DFT-PBE gives rhombohedral BiTiAl2O6 in R3 a DOS within ~0.2 eV of E_F of 0.528 states/eV per atom, a spin polarisation of the electronic states near the Fermi level of 99.93 % and a largest atomic spin magnetic moment of 0.682 Bohr magnetons.
rev-vdW-DF2 predicts that hexagonal IrNiGe in P63/mmc has a DOS within ~0.2 eV of E_F of 0.556 states/eV per atom.
rev-vdW-DF2 predicts that B1 tantalum carbide (uniaxial strain ε = -1% along [111]) has a DOS within ~0.2 eV of E_F of 0.319 states/eV per atom, an average electron speed at the Fermi level of 9.421 10⁵ m/s, an energy difference ΔE with respect to the unstrained lattice of 1.480 meV per atom and a uniaxial stress σ (positive in tension) of -4.192 GPa.
DFT-PBE gives B2 RuAl in Pm-3m (+1% biaxial strain in the (111) plane, other dimensions held) a DOS within ~0.2 eV of E_F of 0.814 states/eV per atom, an average electron speed at the Fermi level of 5.436 10⁵ m/s, an energy difference ΔE with respect to the unstrained lattice of 4.216 meV per atom and an average in-plane stress (tensile positive) of 4.613 GPa.
revPBE predicts that hexagonal TiMoN2 in P-6m2 ((0001) in-plane biaxial strain of +2%) has a DOS within ~0.2 eV of E_F of 0.381 states/eV per atom and an average electron speed at the Fermi level of 1.952 10⁵ m/s.
r²SCAN+rVV10 gives hexagonal NbReS4 in P-6m2 a DOS within ~0.2 eV of E_F of 0.549 states/eV per atom, a spin polarisation of the electronic states near the Fermi level of 21.07 % and a largest atomic spin magnetic moment of 0.554 Bohr magnetons.
DFT-PBE predicts that HfTiSi4 in F222 (-1% uniaxial strain along [001]) has a DOS within ~0.2 eV of E_F of 0.341 states/eV per atom, an energy difference ΔE with respect to the unstrained lattice of 1.809 meV per atom and a uniaxial stress σ (positive in tension) of -3.803 GPa.
optB88-vdW gives hexagonal TaSTe in P-6m2 a DOS within ~0.2 eV of E_F of 1.078 states/eV per atom.